compound; theory; remark; thermochemical threshold at 0 K [eV]
the gas-phase dissociative ionization e⁻ + BCl2(NH3) → BCl2⁺ + NH3 + 2 e⁻; B2GP-PLYP-D3(BJ)//ωB97X-D3(BJ); not checked against measurements; 8.35